Sr₃Pd₃Sn (Cmcm) | r2SCAN meta-GGA | average volume per atom 26.4 Å^3/atom
DyNi₄B (P6/mmm) | r2SCAN meta-GGA | average volume per atom 12.1 Å^3/atom